Computed values

Crystal & Case & Method & Remark & In 1s binding energy shift without final-state effects, relative to the In average in the defect-free film [eV] & Initial-state In 1s core-level shift (CLS) from the same atom's binding energy in the pristine structure [eV] \\
\hline
a-InGaZnO$_4$ obtained at a quenching rate of 270 K ps⁻¹ & In atom (bonded to 6 O; 3.64 Å from the defect) at an O vacancy (charge +2; the missing O was bonded to 1 In and 2 Ga; nearest metals Ga at 2.1 Å, In at 2.2 Å, Ga at 2.4 Å, Zn at 3.0 Å and Ga at 3.0 Å) & r2SCAN & not checked against measurements; a learned potential made the glass; includes a lasting rearrangement of the glass; without the cell's charged background, about 0.2 eV higher per unit of positive charge; with the core hole its sign may differ & 0.33 & 0.19 \\